First-principles data

* MgZnSeS (space group P3m1, No. 156): DFT-r2SCAN total magnetic moment per atom 0.0 μ_B/atom
* InAl2As3 (space group Cc, No. 9): r2SCAN+rVV10 total magnetic moment per atom 0.0 μ_B/atom
* ZnGa2Se2S2 (space group P-42m): r2SCAN+rVV10 total magnetic moment per atom 0.0 μ_B/atom
* Al2CS (space group P-4m2, No. 115): DFT-r2SCAN total magnetic moment per atom 0.0 μ_B/atom